First-principles data

B3LYP run on hexagonal CuLiS (P63/mmc), (11-20) surface, 5.8 Å thick finished: ionisation energy = 6.20 eV
DFT-PBEsol run on orthorhombic MoNiPt (Imm2) finished: unit-cell parameter a = 2.696 Å, lattice parameter b = 3.756 Å, lattice parameter c = 7.983 Å
PET-OMat-S (machine-learned potential) run on rhombohedral MoW3 (R-3m), (0001) surface, 3.7 Å thick finished: surface formation energy = 3.22 J/m²
DFT (LDA) run on hexagonal AlInS3 (P63/mmc) finished: unit-cell parameter a = 3.909 Å, lattice parameter c = 15.12 Å, volumetric mass density = 3.950 g/cm³, avg. NN distance rNN = 2.399 Å, shortest interatomic distance d_min = 2.257 Å
DFT-PBEsol run on Nb finished: unit-cell parameter a = 3.267 Å, volumetric mass density = 8.850 g/cm³, avg. NN distance rNN = 2.829 Å, shortest interatomic distance d_min = 2.829 Å; vs experiment: a = 3.301 Å (bcc, 298 K), density = 8.6 g/cm³ (fibre)
DFT-PBEsol run on WO3 (Pm-3m), neutral H interstitial, 32-atom cell (remark: doubtful) finished: largest on-site spin moment = 0.355 μ_B
DFT-PBEsol run on L21 GeMnNi2 finished: near-Fermi-level density of states (DOS, window half-width ≈ 0.2 eV) = 0.673 states/eV per atom, average electron speed at the Fermi level = 4.029 10⁵ m/s, spin polarisation of the electronic states near the Fermi level = -23.77 %, largest on-site spin moment = 3.421 μ_B
DFT-PBE run on rhombohedral AlO3Sc (R3c), (11-20) surface, 5.1 Å thick finished: avg. NN distance rNN = 1.877 Å, slab thickness d between the centres of the outermost atoms = 4.263 Å, shortest interatomic distance d_min = 1.788 Å
vdW-DF-cx run on hexagonal Cu3Sn (P63/mmc), (0001) surface, 6.4 Å thick finished: work function Φ = 4.68 eV
DFT-PBEsol run on trigonal GaInO6Sc2 (P-3m1), V_O⁰ defect (next to 3 Ga and 1 Sc), 30 atoms per supercell finished: average outward displacement of the defect's nearest neighbors = 0.305 Å, maximum host-atom displacement = 0.892 Å
optB88-vdW run on cubic InP4Y3 (Pm-3m), Y_In⁰ defect, 32-site supercell, all Δμ = 0 relative to the elemental phases (remark: doubtful: it includes the strain energy of another functional's geometry) finished: formation enthalpy = -3.75 eV
DFT-PBE run on orthorhombic CoFePt2 (Pmmm), (110) surface, 8.8 Å thick (remark: doubtful) finished: magnetic moment = 1.43 μB/atom